{"formula": "(0001) surface of wurtzite CoO bearing 5.7 bridging OH groups per square nanometre, representing cobalt native oxide", "case": "full inhibitor layer of butylphosphonic acid (bound by BuPO3H2 → PC4H10O3* + H*), in-plane cell area 1.40 nm², areal density of 2.8 molecules/nm²", "xc": "r2SCAN+rVV10", "remark": "some protons have moved", "mean length of the O-Co bonds to the surface [Å]": 2.04, "mean Bader charge of a molecule's largest adsorbed fragment [e]": -1.29, "change in the cell's dipole moment from the uninhibited surface (positive if its positive end points outward) [e Å]": 0.32}